Relaxed structures from a DFT study of Ca on Zr's site next to Nb on Zr's site in ZrO2 (P21/c)

They can include metastable forms and reference structures, such as a clean host or a free molecule. Learned potentials proposed many of the starting structures, and made any amorphous part.

A periodic cell (CaNbO96Zr46, charge -1), relaxed in r2SCAN:
144
Lattice="-4.2817 -10.4501 -5.2588 4.2817 -10.4501 5.2588 -11.1779 5.2251 5.2588" pbc="T T T"
Zr -3.39 -10.232 -3.742
O -4.972 -9.117 -2.717
O -4.492 -11.793 -2.488
O -4.476 -6.583 -2.522
O -2.645 -14.8 -1.815
O -7.795 -9.591 -1.811
O -2.63 -9.571 -1.814
O -2.699 -4.338 -1.753
Zr -6.055 -10.668 -1.518
Zr -6.056 -5.452 -1.545
Zr -3.823 -13.278 -1.101
Zr -8.974 -8.061 -1.103
Zr -3.823 -8.065 -1.105
O -2.081 -17.419 -0.818
O -7.238 -12.195 -0.824
O -2.102 -12.181 -0.811
O -12.388 -6.966 -0.819
O -7.235 -6.979 -0.832
O -2.099 -6.958 -0.815
O -5.348 -3.929 -0.163
O -5.394 -14.402 -0.121
O -0.259 -14.398 -0.115
O -10.548 -9.185 -0.114
O -5.401 -9.186 -0.107
O -0.234 -9.175 -0.121
O -10.528 -3.956 -0.113
O -0.267 -3.967 -0.116
O -0.159 -19.535 -0.014
O -4.917 -11.717 0.131
O -10.064 -6.496 0.122
O -4.924 -6.484 0.103
O -3.069 -13.933 0.82
O -8.222 -8.707 0.82
O -3.087 -8.705 0.82
O -13.303 -3.52 0.818
O -8.206 -3.486 0.822
O -3.121 -3.471 0.804
Zr -1.318 -18.089 1.092
Zr -6.499 -12.849 1.104
Zr -1.336 -12.849 1.104
Zr -11.654 -7.616 1.102
Zr -6.493 -7.624 1.098
Zr -1.341 -7.631 1.104
Zr -11.641 -2.389 1.111
Zr -6.485 -2.382 1.1
Zr -1.331 -2.395 1.106
Zr -4.252 -15.457 1.527
Zr 0.891 -15.456 1.507
Zr -9.412 -10.229 1.535
Zr -4.25 -10.237 1.539
Zr 0.941 -10.222 1.537
Zr -9.405 -5.006 1.526
Zr -4.259 -5.023 1.521
Zr 0.906 -5.002 1.52
Zr -4.246 0.22 1.521
O -2.51 -16.526 1.804
O -7.677 -11.324 1.814
O -2.506 -11.327 1.82
O -12.826 -6.105 1.823
O -7.664 -6.087 1.789
O -2.522 -6.088 1.801
O -7.672 -0.861 1.802
O -2.515 -0.868 1.793
O -5.818 -14.326 2.516
O -0.654 -14.332 2.524
O -10.984 -9.089 2.519
O -5.829 -9.107 2.514
O -0.779 -9.119 2.493
O -10.969 -3.877 2.517
O -5.826 -3.888 2.488
O -0.687 -3.876 2.505
O -5.83 1.349 2.515
O -5.341 -6.578 2.724
O -0.203 -6.572 2.738
O -5.353 -1.344 2.741
O -5.334 -17.021 2.754
O -0.18 -11.884 2.808
O -10.5 -11.751 2.757
O -5.351 -11.795 2.754
O -10.496 -6.56 2.753
O -10.503 -1.341 2.756
O -8.658 -9.581 3.445
O 1.497 -9.554 3.406
O -8.652 -4.363 3.45
O -3.502 -4.354 3.433
O -8.667 0.882 3.442
O -8.632 -14.802 3.452
O -3.496 -14.801 3.454
O -3.515 -9.603 3.463
Zr -6.923 -15.894 3.734
Zr -12.085 -10.669 3.736
Zr -6.926 -10.668 3.739
Zr -1.757 -10.673 3.736
Zr -6.92 -5.454 3.723
Zr -12.078 -5.446 3.738
Zr -1.774 -5.446 3.731
Zr -12.062 -0.233 3.746
Zr -6.935 -0.21 3.728
Zr 0.452 -8.066 4.145
Zr -9.871 2.428 4.141
Zr -9.836 -13.288 4.161
Zr -4.684 -13.278 4.162
Nb 0.502 -13.31 4.163
Zr -9.838 -8.054 4.161
Zr -4.69 -8.061 4.154
Zr -9.83 -2.838 4.157
Zr -4.688 -2.839 4.152
O 2.054 -12.334 4.427
O -2.954 -12.189 4.448
O -8.085 -7.005 4.388
O -2.952 -6.977 4.425
O -8.104 -1.736 4.426
O -8.108 -12.173 4.461
O -6.257 -9.188 5.144
O -6.263 -3.956 5.118
O -1.119 -9.197 5.156
O -5.776 -6.483 5.329
O -10.928 -11.682 5.371
O -5.775 -11.718 5.384
O -0.603 -11.747 5.367
O -10.965 -6.501 5.382
O -0.65 -6.477 5.384
O -10.937 -1.268 5.368
O -5.776 -1.266 5.374
O -10.924 3.884 5.447
O -9.094 -8.734 6.074
O -3.943 -8.697 6.079
O 1.21 -8.701 6.088
O -9.081 -3.468 6.069
O -3.928 -3.492 6.058
O -9.085 1.722 6.07
Zr -7.354 -7.593 6.365
Zr -2.209 -7.61 6.366
Zr -7.339 -2.384 6.366
Zr -5.131 -10.214 6.791
Zr -5.137 -5.017 6.792
O -8.575 -6.123 6.932
O -8.562 -11.32 7.104
O -3.358 -6.074 7.059
O -8.547 -0.871 7.071
O -6.601 -3.794 7.73
O -6.742 -9.129 7.783
O -6.105 -6.638 7.912
Ca -7.787 -5.394 8.986

A periodic cell (CaNbO96Zr46, charge -2, net moment 1 μB), relaxed in r2SCAN:
144
Lattice="-4.2817 -10.4501 -5.2588 4.2817 -10.4501 5.2588 -11.1779 5.2251 5.2588" pbc="T T T"
Zr -3.396 -10.226 -3.744
O -4.976 -9.11 -2.746
O -4.488 -11.795 -2.53
O -4.478 -6.582 -2.516
O -2.636 -14.79 -1.81
O -7.801 -9.597 -1.783
O -2.655 -9.574 -1.822
O -2.635 -4.352 -1.811
Zr -6.058 -10.668 -1.528
Zr -6.049 -5.444 -1.533
Zr -3.829 -13.281 -1.107
Zr -8.972 -8.055 -1.095
Zr -3.812 -8.056 -1.098
O -2.088 -17.39 -0.809
O -7.236 -12.205 -0.831
O -2.16 -12.154 -0.817
O -12.371 -6.966 -0.819
O -7.237 -6.975 -0.822
O -2.109 -6.945 -0.815
O -0.321 -9.118 -0.197
O -0.258 -19.638 -0.112
O -5.406 -14.41 -0.12
O -0.243 -14.439 -0.112
O -10.552 -9.175 -0.101
O -5.404 -9.18 -0.117
O -10.539 -3.956 -0.127
O -5.396 -3.955 -0.118
O -0.246 -3.945 -0.117
O -4.932 -11.714 0.114
O -10.054 -6.487 0.108
O -4.92 -6.486 0.117
O -3.08 -13.938 0.814
O -8.229 -8.701 0.832
O -3.086 -8.698 0.829
O -13.375 -3.492 0.813
O -8.218 -3.479 0.824
O -3.073 -3.476 0.83
Zr -1.343 -18.073 1.097
Zr -6.497 -12.848 1.1
Zr -1.342 -12.836 1.094
Zr -1.301 -7.658 1.113
Zr -11.643 -7.604 1.105
Zr -6.49 -7.618 1.104
Zr -11.643 -2.396 1.102
Zr -6.486 -2.386 1.101
Zr -1.343 -2.385 1.094
Zr -4.252 -15.46 1.518
Zr 0.899 -15.456 1.521
Ca 0.901 -10.283 1.537
Zr -9.417 -10.231 1.541
Zr -4.258 -10.23 1.529
Zr -9.408 -5.001 1.524
Zr -4.238 -5.012 1.532
Zr 0.9 -4.999 1.526
Zr -4.259 0.225 1.532
O -2.519 -16.537 1.813
O -7.676 -11.315 1.804
O -2.543 -11.315 1.802
O -12.837 -6.09 1.806
O -7.669 -6.096 1.812
O -2.514 -6.104 1.812
O -7.66 -0.85 1.795
O -2.527 -0.859 1.81
O -0.683 -14.374 2.501
O -5.82 -14.329 2.506
O -10.981 -9.083 2.524
O -5.844 -9.102 2.513
O -10.976 -3.886 2.486
O -5.824 -3.882 2.514
O -0.686 -3.878 2.509
O -5.832 1.355 2.532
O -0.78 -9.048 2.605
O -5.338 -17.021 2.744
O -5.36 -11.799 2.745
O -10.493 -6.556 2.718
O -5.347 -6.574 2.743
O -0.163 -6.554 2.736
O -10.505 -1.341 2.744
O -5.347 -1.345 2.746
O -0.292 -11.885 2.781
O -10.5 -11.789 2.758
O -8.635 -14.793 3.442
O -8.656 -4.363 3.449
O -3.506 -14.81 3.453
O -8.662 -9.588 3.466
O -3.538 -9.608 3.465
O -3.504 -4.368 3.456
O -8.656 0.873 3.453
O 1.715 -9.573 3.623
Zr -6.919 -15.892 3.722
Zr -12.082 -10.674 3.734
Zr -6.939 -10.676 3.735
Zr -1.755 -10.659 3.722
Zr -1.759 -5.463 3.722
Zr -12.081 -5.435 3.741
Zr -6.928 -5.449 3.737
Zr -12.083 -0.225 3.74
Zr -6.914 -0.212 3.737
Zr 0.453 -13.284 4.149
Zr 0.477 -8.104 4.149
Zr -9.864 -13.304 4.153
Zr -4.68 -13.277 4.154
Zr -4.685 -8.065 4.156
Zr -9.865 -8.032 4.169
Zr -9.837 -2.839 4.185
Zr -4.691 -2.837 4.16
Zr -9.84 2.402 4.154
O -8.112 -12.201 4.437
O -2.963 -12.194 4.445
O 2.193 -12.182 4.442
O -2.951 -6.983 4.432
O -8.08 -1.727 4.39
O -8.114 -6.959 4.459
O -6.256 -9.197 5.144
O -6.263 -3.962 5.143
O -1.125 -9.197 5.187
O -11.019 -6.585 5.274
O -10.964 3.975 5.346
O -10.926 -11.733 5.38
O -5.784 -11.724 5.379
O -0.632 -11.718 5.389
O -5.771 -6.498 5.362
O -0.636 -6.489 5.371
O -5.764 -1.255 5.37
O -10.943 -1.242 5.368
O -9.086 -3.341 6.049
O -9.107 -8.673 6.106
O -3.948 -8.694 6.091
O 1.176 -8.661 6.138
O -3.944 -3.477 6.079
O -9.104 1.774 6.088
Zr -7.387 -2.397 6.346
Zr -7.329 -7.623 6.379
Zr -2.201 -7.617 6.36
Zr -5.12 -10.237 6.792
Zr -5.138 -5.014 6.8
O -8.515 -0.807 7.05
O -8.544 -11.322 7.067
O -8.322 -6.055 7.148
O -3.366 -6.075 7.054
O -6.701 -9.112 7.778
O -6.694 -3.878 7.783
O -6.085 -6.588 8.004
Nb -7.812 -5.472 8.956

A periodic cell (CaNbO96Zr46, charge -3, net moment 2 μB), relaxed in r2SCAN:
144
Lattice="-4.2817 -10.4501 -5.2588 4.2817 -10.4501 5.2588 -11.1779 5.2251 5.2588" pbc="T T T"
Zr -3.401 -10.224 -3.741
O -4.984 -9.115 -2.722
O -4.496 -11.786 -2.523
O -4.482 -6.592 -2.514
O -2.636 -14.781 -1.815
O -7.808 -9.599 -1.775
O -2.649 -9.57 -1.824
O -2.645 -4.379 -1.81
Zr -6.061 -10.667 -1.523
Zr -6.044 -5.439 -1.534
Zr -3.835 -13.277 -1.114
Zr -8.973 -8.053 -1.095
Zr -3.813 -8.06 -1.093
O -2.087 -17.378 -0.796
O -7.237 -12.208 -0.831
O -2.164 -12.148 -0.815
O -12.362 -6.966 -0.824
O -7.233 -6.977 -0.825
O -2.108 -6.953 -0.811
O -0.317 -9.121 -0.196
O -0.239 -19.583 -0.052
O -5.407 -14.405 -0.125
O -0.258 -14.433 -0.117
O -10.548 -9.177 -0.103
O -5.406 -9.181 -0.108
O -10.533 -3.961 -0.128
O -5.402 -3.96 -0.113
O -0.245 -3.952 -0.117
O -4.934 -11.712 0.117
O -10.048 -6.489 0.11
O -4.917 -6.49 0.116
O -3.084 -13.933 0.812
O -8.229 -8.697 0.833
O -3.087 -8.703 0.832
O -13.343 -3.514 0.806
O -8.219 -3.475 0.828
O -3.079 -3.489 0.845
Zr -1.336 -18.078 1.104
Zr -6.499 -12.851 1.099
Zr -1.341 -12.838 1.095
Zr -1.298 -7.66 1.115
Zr -11.647 -7.603 1.101
Zr -6.489 -7.619 1.103
Zr -11.638 -2.398 1.103
Zr -6.483 -2.388 1.101
Zr -1.353 -2.362 1.069
Zr -4.249 -15.459 1.517
Zr 0.899 -15.459 1.519
Zr -9.418 -10.232 1.54
Zr -4.259 -10.231 1.534
Zr -9.406 -5.003 1.524
Zr -4.241 -5.014 1.532
Zr 0.895 -4.991 1.522
Zr -4.26 0.23 1.532
Ca 0.915 -10.288 1.552
O -2.518 -16.525 1.816
O -7.674 -11.314 1.799
O -2.548 -11.319 1.804
O -12.833 -6.096 1.814
O -7.664 -6.09 1.804
O -2.515 -6.109 1.812
O -2.54 -0.858 1.822
O -7.66 -0.848 1.791
O -0.685 -14.378 2.494
O -5.814 -14.326 2.504
O -10.979 -9.08 2.521
O -5.845 -9.102 2.512
O -10.97 -3.888 2.488
O -5.826 -3.883 2.515
O -0.688 -3.874 2.505
O -5.833 1.359 2.531
O -0.793 -9.052 2.601
O -5.333 -17.021 2.745
O -5.361 -11.799 2.748
O -10.488 -6.554 2.718
O -5.348 -6.579 2.739
O -0.162 -6.555 2.731
O -10.5 -1.343 2.746
O -5.351 -1.345 2.748
O -0.299 -11.888 2.783
O -10.498 -11.775 2.762
O -8.621 -14.787 3.433
O -8.653 -4.365 3.448
O -8.655 0.877 3.447
O -3.506 -14.809 3.459
O -8.658 -9.588 3.453
O -3.54 -9.612 3.467
O -3.509 -4.376 3.461
O 1.713 -9.548 3.615
Zr -6.92 -15.892 3.718
Zr -12.084 -10.674 3.737
Zr -6.938 -10.677 3.737
Zr -1.752 -10.659 3.722
Zr -6.926 -5.454 3.738
Zr -1.755 -5.463 3.719
Zr -12.077 -5.439 3.743
Zr -12.083 -0.228 3.74
Zr -6.92 -0.208 3.734
Zr 0.49 -8.115 4.145
Zr -9.857 2.415 4.149
Zr -9.866 -13.31 4.161
Zr -4.679 -13.276 4.156
Zr 0.477 -13.276 4.156
Zr -4.688 -8.066 4.158
Zr -9.865 -8.039 4.167
Zr -9.835 -2.842 4.186
Zr -4.692 -2.839 4.159
O -8.111 -12.196 4.441
O -2.963 -12.195 4.446
O -8.111 -6.971 4.437
O -2.947 -6.987 4.426
O -8.082 -1.722 4.39
O 2.185 -12.237 4.452
O -6.243 -9.212 5.137
O -6.263 -3.962 5.139
O -1.125 -9.197 5.186
O -11.017 -6.589 5.275
O -5.769 -6.495 5.346
O -10.92 -11.721 5.381
O -5.78 -11.731 5.381
O -0.637 -11.716 5.394
O -0.641 -6.477 5.372
O -5.765 -1.257 5.371
O -10.941 -1.246 5.368
O -10.9 3.95 5.372
O -9.075 -3.35 6.04
O -9.102 -8.718 6.074
O -3.945 -8.69 6.09
O -3.942 -3.474 6.074
O -9.089 1.758 6.078
O 1.172 -8.653 6.153
Zr -7.344 -7.611 6.384
Zr -2.197 -7.612 6.355
Zr -7.384 -2.392 6.35
Zr -5.123 -10.23 6.793
Zr -5.142 -5.015 6.798
O -3.351 -6.063 7.041
O -8.547 -11.34 7.074
O -8.367 -6.134 7.132
O -8.522 -0.815 7.056
O -6.711 -9.12 7.781
O -6.678 -3.85 7.776
O -6.037 -6.59 7.973
Nb -7.747 -5.454 8.961
